Calculated properties

The (10-17) surface plane of KScS2 [R-3m] was studied in r²SCAN+rVV10, where its surface energy σ equals 0.60 J/m2.